First-principles data

Hf1 O6 Sc1 Ta1 in #102, (100) slab, 7.2 Å slab
functional: r2SCAN
calculated Eg: 3.9 eV

Co1 Ti2 Zn1 in #123, (110) slab, 10.6 Å slab
functional: r2SCAN
calculated Eg: 0.0 eV

Ba2ThAg2Se5 in C2/m, (100) surface, 19.0 Å film
functional: HSE06
calculated Eg: 1.7 eV

Hf1 Te1, (11-20) thin film, about 7 Å thick, with selenium in place of the outermost tellurium
functional: optB86b-vdW
remark: doubtful: the gap is so narrow that the bands may be crossed or inverted
calculated Eg: 0.0 eV

N3 Nb1 Zr3 in #63
functional: PBEsol
calculated Eg: 0.0 eV

Sc5SiSe2S2 in C2/m
functional: MS1
calculated Eg: 0.0 eV

rock-salt gallium monotelluride, (001) slab, 14.5 Å slab
functional: PBEsol
calculated Eg: 0.0 eV
experimental value: bulk GaTe (monoclinic, C2/m): band gap = 1.8 eV (direct)

Bi1 In1 S1 in #12, atomically thin sheet, 1L
functional: MS-PBEl
calculated Eg: 1.4 eV

C2 Mo1 Ta1 in #123
functional: PBEsol
calculated Eg: 0.0 eV

ScPt2In, (110) film, about 7 Å thick
functional: HSE12s+SOC
calculated Eg: 0.0 eV

AgGaTe2 in P21/c, (010) surface, 12.2 Å film
functional: SOGGA
calculated Eg: 1.1 eV
experimental value: bulk AgGaTe2 (chalcopyrite, I-42d): band gap = 1.32 eV (298 K, direct)

chalcopyrite CGSe
functional: HSE06
calculated Eg: 1.4 eV
experimental value: band gap = 1.6 eV

Li1 Rh1 Sn1 Zr1 in #216, (110) slab, 4.5 Å slab
functional: HISS+SOC
calculated Eg: 0.7 eV

Al3 Co1 Ni2 Ru2 in #160, (11-20) slab, 4.1 Å slab
functional: HSE06
calculated Eg: 0.0 eV

PtCuAl in F-43m
functional: HSE06
calculated Eg: 0.0 eV

Ag1 Cu3 Mo2 Pd10 in #38
functional: PBEsol
remark: doubtful: it relaxed to a cell whose proportions differ from the given one's by over 8%
calculated Eg: 0.0 eV

Mg1 Pd2 Zr1 in #63
functional: HSE06
calculated Eg: 0.0 eV

S4 Sn1 V1 in #74
functional: HSEsol
calculated Eg: 0.0 eV

Bi2 O6 Pb1 Sn1 in #146
functional: PBEsol
calculated Eg: 2.1 eV

In1 Rh2 Y3 in #123, (110) slab, 9.5 Å slab
functional: vdW-DF2
calculated Eg: 0.0 eV

Ni2 Pd1 in #164, (10-11) slab, 8.8 Å slab
functional: PBEsol
calculated Eg: 0.0 eV

Ag3 Al2 Ga1 in #59, (010) slab, 17.5 Å slab
functional: HSE06
calculated Eg: 0.0 eV

GaAl2B2N5 in Imm2
functional: GW (G0W0 from r2SCAN)
calculated Eg: 3.9 eV

Pd2 Ta1, (001) thin film, around 12 Å in thickness
functional: HSE06
calculated Eg: 0.0 eV